Q: What does r2SCAN+U give for NiZrO3 (R-3, rhombohedral)?
A: The volume is 11.4 Å³ per atom.